With r2SCAN+rVV10, we obtain for Sb2OF8 (P2/c) a heat of formation of -2.26 eV per atom.
Calculations on Cr4Al3ZnMg4S16 (P2/m) with HSE06 yield a heat of formation of -1.18 eV per atom.
Calculations on Sc7In8RuF48 (R-3) with r2SCAN yield a heat of formation of -3.37 eV per atom.
With r2SCAN, we obtain for Mg4ZnS5 (I-4m2) a heat of formation of -1.50 eV per atom.
Calculations on Zr7MnSrO16 (P1) with r2SCAN0 yield a heat of formation of -3.62 eV per atom.
With r2SCAN, we obtain for AlNaSe2 (I4/mcm) a heat of formation of -1.21 eV per atom.
With r2SCAN+D3, we obtain for HoTe3 (Cmcm) a heat of formation of -1.06 eV per atom.
Calculations on In2SiS (I-42d) with HSE06 yield a heat of formation of -0.22 eV per atom.
With r2SCAN, we obtain for fluorite-type Sn2Pt a heat of formation of -0.44 eV per atom.
With r2SCAN, we obtain for ZnCo2Ge2 (P-3m1) a heat of formation of -0.01 eV per atom.
Calculations on Mo8Zr3SiO32 (C2) with r2SCANh yield a heat of formation of -2.38 eV per atom.
Calculations on AlCu2BSe4 (I-4) with r2SCAN+rVV10 yield a heat of formation of -0.45 eV per atom.
Calculations on Ga2GeTe (I-42d) with HSE06 yield a heat of formation of -0.25 eV per atom.
With r2SCAN+rVV10, we obtain for Be2Sr3O5 (P21/c) a heat of formation of -3.03 eV per atom.
Calculations on Ga2Fe6B (Fm-3m) with r2SCAN yield a heat of formation of -0.02 eV per atom.
Calculations on TaCsS3 (P63mc) with r2SCAN yield a heat of formation of -1.35 eV per atom.
Calculations on W3B2 (I41/amd) with r2SCAN yield a heat of formation of -0.28 eV per atom.
Calculations on FeBiBa2S5 (Pnma) with r2SCAN+rVV10 yield a heat of formation of -1.45 eV per atom.
With r2SCAN, we obtain for Bi2Ca4O (I4/mmm) a heat of formation of -1.73 eV per atom.
With HSE06, we obtain for W2SnO8 (P2/c) a heat of formation of -1.92 eV per atom.
Calculations on Gd2RuGa4Sn2 (I4/mmm) with r2SCAN yield a heat of formation of -0.58 eV per atom.
With r2SCAN, we obtain for CrHfGe2 (Pbam) a heat of formation of -0.40 eV per atom.
With r2SCAN, we obtain for ZnBaO2 (Cmcm) a heat of formation of -2.26 eV per atom.
Calculations on Al2Ca3O6 (I4/mmm) with r2SCAN yield a heat of formation of -3.25 eV per atom. In the lab, Al2Ca3O6 (Pa-3) shows a formation enthalpy of -3559 kJ/mol (298 K).
With HSE06, we obtain for SnZn2SiP4 (I-4) a heat of formation of -0.32 eV per atom.
Calculations on Cu2CdIn2Se5 (C2221) with r2SCAN yield a heat of formation of -0.59 eV per atom.
With r2SCAN, we obtain for CsSiTe3 (Cc) a heat of formation of -0.59 eV per atom.
With r2SCAN, we obtain for FeY20Si11 (Amm2) a heat of formation of -0.69 eV per atom.
Calculations on Sn3S4 (C2/m) with r2SCAN+rVV10 yield a heat of formation of -0.43 eV per atom.
With r2SCAN, we obtain for Ti2RhMn2S8 (C2/m) a heat of formation of -1.12 eV per atom.
With PBEsol, we obtain for SnLi2SiS4 (I-42m) a heat of formation of -0.92 eV per atom.
Calculations on NbBaS3 (P63/mmc) with PBEsol yield a heat of formation of -1.55 eV per atom.